DFT results

the reaction Ti(NH)Br3* + H* → Ti(NH)Br2* + HBr* on N/Ti-terminated TiN(100) by harmonic transition-state theory on r2SCAN+rVV10//rev-vdW-DF2 (remark: the same calculation in rev-vdW-DF2 missed its lab check on barriers; freeing the products takes more than this barrier; a reactant or product has no intact minimum) => log10 of the forward rate constant in site⁻¹ s⁻¹ at 200 °C and unit coverages -9.0, log10 of the forward rate constant in site⁻¹ s⁻¹ at 300 °C and unit coverages -5.0, log10 of the forward rate constant in site⁻¹ s⁻¹ at 400 °C and unit coverages -2.2
Al(CH3)F2* fragmentation step giving AlF2* + CH3* on an Mo(321) slab by harmonic transition-state theory on optB88-vdW//rev-vdW-DF2 (remark: the same calculation in rev-vdW-DF2 missed its lab check on barriers) => decadic logarithm of the forward rate coefficient in s⁻¹ at 200 °C 11.5, decadic logarithm of the forward rate coefficient in s⁻¹ at 300 °C 11.8, decadic logarithm of the forward rate coefficient in s⁻¹ at 400 °C 11.9, log10 of the backward rate constant in site⁻¹ s⁻¹ at 300 °C and unit coverages 7.2, log10 of the fraction of gas-phase collisions with the surface that lead to reaction at 300 °C 0.0
the reaction AlCl* → Al* + Cl* on Co(0001) by harmonic transition-state theory on r2SCAN+rVV10//rev-vdW-DF2 (remark: the same calculation in rev-vdW-DF2 missed its lab check on barriers) => decadic logarithm of the forward rate coefficient in s⁻¹ at 200 °C 3.9, decadic logarithm of the forward rate coefficient in s⁻¹ at 300 °C 5.4, decadic logarithm of the forward rate coefficient in s⁻¹ at 400 °C 6.4, log10 of the backward rate constant in site⁻¹ s⁻¹ at 300 °C and unit coverages 10.9, log10 of the fraction of gas-phase collisions with the surface that lead to reaction at 300 °C 0.0
cyclo[C(CH2CH3)(SiCl2)CHCHCHCH]* → EtCp* + SiCl2* on Si-terminated NiSi2(111) by harmonic transition-state theory on rev-vdW-DF2 (remark: this method missed its lab check on barriers) => decadic logarithm of the forward rate coefficient in s⁻¹ at 200 °C -0.5, decadic logarithm of the forward rate coefficient in s⁻¹ at 300 °C 1.9, decadic logarithm of the forward rate coefficient in s⁻¹ at 400 °C 3.7, log10 of the backward rate constant in site⁻¹ s⁻¹ at 300 °C and unit coverages 0.4